DFT results

Q: What does r2SCAN meta-GGA give for CeS (Fm-3m)?
A: The shear modulus (isotropic average) is 45.0 GPa, the polycrystalline Young's modulus E is 113 GPa, the isotropic transverse contraction ratio is 0.254, the elastic stiffness constant C11 is 200 GPa, the elastic stiffness constant C12 is 14.9 GPa and the elastic stiffness constant C13 is 14.9 GPa.